Computed values

Within DFT (r2SCAN), a neutral vacancy on the Zn sublattice (V(Zn)) (site 1 of 2) in MnNiZn6 [P4/mmm] (32-atom simulation cell) is found to have a density of states within about 0.4 eV of the Fermi level of 0.357 states/eV per atom, a spin polarisation near the Fermi level of -12.55 %, a net spin moment of the cell of 13.99 μB and a largest spin moment on one atom of 3.767 μB.

Within hybrid DFT (HSE06), Mo-site W (W(Mo)) in Ta6NbMo [Cmmm] (1 out of 4) is found to have a density of states within about 0.4 eV of the Fermi level of 1.007 states/eV per atom.

A neutral Ga antisite on the Te site (Ga(Te)) (site 1 of 6) in In6GaTe6Se [Cm] (42-atom simulation cell) was studied in DFT-PBEsol, where its density of states within about 0.4 eV of the Fermi level equals 0.355 states/eV per atom.

Zr-site Mo (Mo(Zr)) in Zr2V3Al [R-3m] (Mo doping level: 25%) was studied in hybrid DFT (HSE06), where its density of states within about 0.4 eV of the Fermi level equals 0.961 states/eV per atom.

Within hybrid DFT (HSE06), a neutral interstitial H atom (H(i)) in Sc2AgGa2 [P4/mbm] (30-atom simulation cell) is found to have a density of states within about 0.4 eV of the Fermi level of 0.443 states/eV per atom.

Ti-site Na (Na(Ti)) (7-fold site) in Ti5Se4 [I4/m] (Na doping level: 6.67%) was studied in DFT (r2SCAN), where its density of states within about 0.4 eV of the Fermi level equals 0.764 states/eV per atom.

Cu-site Cd (Cd(Cu)) in Ag7Cu2 [R-3] (1 out of 8) was studied in HSEsol (remark: doubtful), where its density of states within about 0.4 eV of the Fermi level equals 0.195 states/eV per atom.

TiCo [Pnma] was studied in hybrid DFT (HSE06), where its density of states within about 0.4 eV of the Fermi level equals 0.606 states/eV per atom.

ScU3Co6Ge2 [P3m1] was studied in AM05, where its density of states within about 0.4 eV of the Fermi level equals 1.307 states/eV per atom, its spin polarisation near the Fermi level equals 9.62 %, its largest spin moment on one atom equals 0.683 μB and its energy of mixing from U2Co3Ge and Sc2Co3Ge in the P63/mmc structure equals 25.31 meV/atom.

A neutral N interstitial in Hf5CrN6 [P2/m] (24-atom cell) was studied in HLE17, where its density of states within about 0.4 eV of the Fermi level equals 0.330 states/eV per atom, its spin polarisation near the Fermi level equals 21.33 %, its net spin moment of the cell equals 6.41 μB and its largest spin moment on one atom equals 3.244 μB.

W-site Nb (Nb(W)) (site 2 of 2) in W3Cr2N5 [P-6m2] (1 out of 12) was studied in r2SCAN+SOC, where its density of states within about 0.4 eV of the Fermi level equals 0.681 states/eV per atom.

Within DFT (r2SCAN), Ge-site Zn (Zn(Ge)) in Sr2Ir2GaGe [P4mm] (1 out of 4) is found to have a density of states within about 0.4 eV of the Fermi level of 0.391 states/eV per atom.